When the hafnium tungsten tantalum silicide HfWTa2Si4 (Pm, monoclinic) is calculated with PET-OMat-S (machine-learned potential), the lowest zone-center optical phonon frequency (negative if imaginary) is 113.9 cm^-1.